Simulation summary

[DFT (r2SCAN)] orthorhombic BaLaAgS3 in Cmcm: electron effective mass = 0.81 m0
[DFT (PBEsol)] rhombohedral PbZrO3 in R-3, uniaxial strain ∥ [0001]: +0.5% (remark: doubtful: it relaxed to a cell whose proportions differ from the given one's by over 8%): electron effective mass = 0.96 m0
[DFT (PBEsol)] NiAs-type BaO: electron effective mass = 0.53 m0 [observed: BaO (phase not stated): electron mass 0.59 m_e (600 K, Hall mobility)]
[r2SCAN+rVV10] rhombohedral Be2Zn5S7 in R3m, +1% (0001) biaxial strain: electron effective mass = 0.26 m0
[TM] rhombohedral BaGa2GeO6 in R3, ordered R3 structure with 33% unlike-atom pairs: electron effective mass = 0.39 m0
[hybrid DFT (HSE06)] trigonal ordered Mg0.5Zn0.5S in P3m1: electron effective mass = 0.22 m0
[DFT (PBEsol)] monoclinic BaZrPbO5 in C2/c, +0.5% (100) biaxial strain: electron effective mass = 0.35 m0
[DFT (PBEsol)] Na4CdAs2 in R-3m, +2.4% biaxial strain in the (0001) plane: electron effective mass = 0.14 m0
[DFT (PBEsol)] Mg3Cd2HgTe6 in Cm, +3% uniaxial strain along [100]: electron effective mass = 0.10 m0
[DFT (r2SCAN)] Sr3SnTe4 in Pmm2: electron effective mass = 0.46 m0
[DFT (PBEsol)] cubic CsPbBr3: electron effective mass = 0.19 m0
[DFT (PBEsol)] triclinic C16H30Si2 in P-1, at 2 gigapascals (remark: doubtful): electron effective mass = 3.56 m0
[DFT (PBEsol)] monoclinic Y4SiO8 in C2/m, at 3 gigapascals: electron effective mass = 0.57 m0
[r2SCAN+D3(BJ)] monoclinic C4S6 in P21/c (remark: doubtful): electron effective mass = 1.31 m0
[SCAN] rhombohedral Ir4P4Se3S in R3: electron effective mass = 0.56 m0
[DFT (PBEsol)] cubic LaOH in F-43m: electron effective mass = 0.88 m0
[DFT-LDA] defect chalcopyrite CdAl2Te4: electron effective mass = 0.29 m0
[DFT-LDA] trigonal TiSn3S8 in P3m1 (remark: doubtful): electron effective mass = 1.00 m0
[GLLB-SC] tetragonal Sr4PBiS in I4mm, at 2 gigapascals: electron effective mass = 0.17 m0
[hybrid DFT (HSE06)] rhombohedral LiNCO in R3m: electron effective mass = 0.68 m0
[TASK] orthorhombic HIrS2 in Pmn21 (remark: doubtful): electron effective mass = 0.23 m0
[HLE17] Hf2RuNiBi2 in I-42d (remark: doubtful: the gap is so narrow that the bands may be inverted): electron effective mass = 0.53 m0
[r2SCAN+rVV10] trigonal Cs2LiMnH6 in P-3m1: electron effective mass = 1.62 m0
[DFT (r2SCAN)] tetragonal Na2GaBO4 in I-4: electron effective mass = 0.45 m0
[r2SCAN+D4] orthorhombic CH2ClI in Pna21: electron effective mass = 1.37 m0
[DFT (r2SCAN)] orthorhombic Au2CdPbS4 in Pmn21: electron effective mass = 0.58 m0
[AM05] cubic MgRh2S4 in Fd-3m: electron effective mass = 0.38 m0
[DFT (PBEsol)] chalcopyrite CdSiAs2, uniaxial strain ∥ [001]: -1%: electron effective mass = 0.05 m0
[BEEF-vdW] orthorhombic BaSr3O3 in Imm2, -1% (001) biaxial strain (remark: doubtful): electron effective mass = 0.38 m0
[DFT (r2SCAN)] wolframite InTaO4 in P2/c, -1% (001) biaxial strain: electron effective mass = 1.09 m0
[TASK] tetragonal Sr2AgCuS2F2 in P-4m2: electron effective mass = 0.49 m0
[DFT (PBEsol)] monoclinic Cu2InAlO4 in P2/m, at 3 gigapascals: electron effective mass = 0.57 m0